DFT results

chalcopyrite MgSnSb₂ | the study of doping limits (r2SCAN+rVV10, against HSE06's band edges) | n-type doping limit below the conduction-band bottom 0.02 eV | p-type doping limit above the valence-band top 0.14 eV
MgZrN₂ (space group I4₁/amd) | the study of doping limits (r2SCAN, against HSE06's band edges) | n-type doping limit below the conduction-band bottom -0.59 eV | p-type doping limit above the valence-band top 1.24 eV | higher doping limit 1.24 eV
ZnAs (space group Pbca) | the study of doping limits (r2SCAN, against HSE06's band edges) | n-type doping limit below the conduction-band bottom 0.22 eV | p-type doping limit above the valence-band top -0.69 eV
Ba₄Bi₂O (space group I4mm) | the study of doping limits (r2SCAN, against HSE06's band edges) | n-type doping limit below the conduction-band bottom -0.58 eV | p-type doping limit above the valence-band top -0.37 eV
BaP₈ (space group P1̄) | the study of doping limits (r2SCAN+rVV10, against HSE06's band edges) | n-type doping limit below the conduction-band bottom -0.08 eV | p-type doping limit above the valence-band top -0.38 eV
AgGaGeSe₄ (space group I4̄) | the study of doping limits (r2SCAN+rVV10, against HSE06's band edges) | n-type doping limit below the conduction-band bottom 0.60 eV | p-type doping limit above the valence-band top 0.41 eV
titanium(IV) carbonate (space group P2₁/c) | the study of doping limits (r2SCAN, against HSE06's band edges) | n-type doping limit below the conduction-band bottom -0.61 eV
Bi2GeTe4 (space group R-3m) | the study of doping limits (r2SCAN+rVV10, against HSE06's band edges) | n-type doping limit below the conduction-band bottom 0.59 eV | p-type doping limit above the valence-band top 0.39 eV | higher doping limit 0.59 eV
ZnGeAsP (space group I212121) | the study of doping limits (r2SCAN+rVV10, against HSE06's band edges) | n-type doping limit below the conduction-band bottom 0.47 eV | p-type doping limit above the valence-band top -0.27 eV | lower doping limit -0.27 eV
Ag₂InGaSe₄ (space group I4̄2m) | the study of doping limits (r2SCAN, against HSE06's band edges) | n-type doping limit below the conduction-band bottom -0.14 eV | p-type doping limit above the valence-band top -0.17 eV
Tb2Ti2O7 (space group Fd-3m) | the study of doping limits (r2SCAN, against HSE06's band edges) | n-type doping limit below the conduction-band bottom 0.61 eV | p-type doping limit above the valence-band top 1.55 eV
Er₂TeS₂ (space group Immm) | the study of doping limits (r2SCAN+rVV10, against HSE06's band edges) | n-type doping limit below the conduction-band bottom -0.28 eV | p-type doping limit above the valence-band top 0.67 eV
Nd₃TaO₇ (space group C222₁) | the study of doping limits (r2SCAN, against HSE06's band edges) | n-type doping limit below the conduction-band bottom 0.69 eV | p-type doping limit above the valence-band top 1.25 eV
Zn₂Sn₂SbP₃ (space group C2) | the study of doping limits (r2SCAN+rVV10, against HSE06's band edges) | n-type doping limit below the conduction-band bottom 0.20 eV | p-type doping limit above the valence-band top -0.23 eV
Ba₃Ho₂O₅Cl₂ (space group I4/mmm) | the study of doping limits (r2SCAN, against HSE06's band edges) | n-type doping limit below the conduction-band bottom 0.69 eV | p-type doping limit above the valence-band top 1.04 eV
CsBaI₃ (space group Pnma) | the study of doping limits (r2SCAN+rVV10, against HSE06's band edges) | n-type doping limit below the conduction-band bottom 0.10 eV | p-type doping limit above the valence-band top 0.74 eV | higher doping limit 0.74 eV
Ba₂ZnS₃ (space group Pnma) | the study of doping limits (r2SCAN, against HSE06's band edges) | n-type doping limit below the conduction-band bottom 0.32 eV | p-type doping limit above the valence-band top 0.12 eV | higher doping limit 0.32 eV
ethenetetracarbonitrile (space group P2₁/c) | the study of doping limits (r2SCAN+rVV10, against HSE06's band edges) | n-type doping limit below the conduction-band bottom -1.26 eV | p-type doping limit above the valence-band top 0.93 eV
Cu₂CdSiSeS₃ (space group Cm) | the study of doping limits (r2SCAN, against HSE06's band edges) | n-type doping limit below the conduction-band bottom 0.96 eV | p-type doping limit above the valence-band top 0.21 eV
Ba₂SeO₅ (space group I4mm) | the study of doping limits (r2SCAN, against HSE06's band edges) | n-type doping limit below the conduction-band bottom 1.48 eV
Cu₂InAlTe₄ (space group I4̄) | the study of doping limits (r2SCAN, against HSE06's band edges) | n-type doping limit below the conduction-band bottom 0.676 eV | p-type doping limit above the valence-band top -0.25 eV
BiAlO₃ (space group Pcca) | the study of doping limits (r2SCAN, against HSE06's band edges) | n-type doping limit below the conduction-band bottom 0.32 eV
Mg2Hg3Se5 (space group I-4m2) | the study of doping limits (r2SCAN+rVV10, against HSE06's band edges) | n-type doping limit below the conduction-band bottom -0.49 eV
Ca₅Ge₂N₆ (space group C2/c) | the study of doping limits (r2SCAN+rVV10, against HSE06's band edges) | n-type doping limit below the conduction-band bottom 0.45 eV
tetragonal spinel lithium zinc niobate (space group P4₃22) | the study of doping limits (r2SCAN, against HSE06's band edges) | n-type doping limit below the conduction-band bottom 0.51 eV | p-type doping limit above the valence-band top 2.05 eV
Sr₃CaSn₄O₁₂ (space group Pm) | the study of doping limits (r2SCAN, against HSE06's band edges) | n-type doping limit below the conduction-band bottom -0.52 eV | p-type doping limit above the valence-band top 1.01 eV
CsNdO₂ (space group P6₃/mmc) | the study of doping limits (r2SCAN, against HSE06's band edges) | n-type doping limit below the conduction-band bottom 0.51 eV | p-type doping limit above the valence-band top 0.72 eV
Na3GaS3 (space group P21/c) | the study of doping limits (r2SCAN, against HSE06's band edges) | n-type doping limit below the conduction-band bottom 0.88 eV | p-type doping limit above the valence-band top 0.87 eV
CuHg₂AlS₄ (space group I4̄) | the study of doping limits (r2SCAN, against HSE06's band edges) | n-type doping limit below the conduction-band bottom 0.109 eV | p-type doping limit above the valence-band top 0.33 eV
tetragonal Sr₂ZnMoO₆ | the study of doping limits (r2SCAN, against HSE06's band edges) | n-type doping limit below the conduction-band bottom -0.23 eV | p-type doping limit above the valence-band top 1.82 eV | lower doping limit -0.23 eV
CuHg₂InS₄ (space group Pmn2₁) | the study of doping limits (r2SCAN, against HSE06's band edges) | n-type doping limit below the conduction-band bottom -0.23 eV | p-type doping limit above the valence-band top 0.44 eV | higher doping limit 0.44 eV
Ga₂AlSb₃ (space group I4̄m2) | the study of doping limits (r2SCAN+rVV10, against HSE06's band edges) | n-type doping limit below the conduction-band bottom -0.03 eV | p-type doping limit above the valence-band top -0.70 eV | higher doping limit -0.03 eV